| crystal | symmetry | case | method | remark | Zr-91 spin-dipolar hyperfine constant A_dip (A∥ = A_iso + 2A_dip) [MHz] |
|---|---|---|---|---|---|
| HfZrO4 | Pc | Sr-on-Hf substitution, polar orthorhombic phase, Hf and Zr in alternate (001) planes, charge -1, spin 1/2, about C1 symmetry, nucleus: Zr with 7 O at 2.01 to 2.35 Å, 2.1 Å from the atom with the most spin | r2SCAN on HSE06 geometries | this charge is never the stable one; the isotropic part lacks core polarization; in a test radical the isotropic part was over 25% off the all-electron value | 0.77 |
| baddeleyite (ZrO2) | - | Co-on-Zr substitution, charge 0, spin 5/2, about C1 symmetry, nucleus: Zr with 7 O at 2.05 to 2.26 Å, 3.8 Å from the atom with the most spin | HSE06 | hardly checked against measurements for such a metal; the isotropic part lacks core polarization | -0.60 |